{"compound": "aluminum nitride", "space_group": "F-43m", "experimental value": "AlN (P63mc): formation enthalpy -318 kJ/mol (298.15 K)", "method": "r²SCAN", "remark": "doubtful: it includes the strain energy of another functional's geometry", "enthalpy of formation [eV atom⁻¹]": -1.7}